Simulation summary

F$_{2}$OSn$_{2}$ (P4$_{2}$/nmc) was studied in r2SCAN meta-GGA, where its ρ equals 5.61 g/cm3. As measured, F2OSn2 (C2/m) has a density of 5.11 g/cm³ (single crystal, measured density).
MnN$_{3}$Sr (Cmcm) was studied in r2SCAN meta-GGA, where its ρ equals 4.50 g/cm3.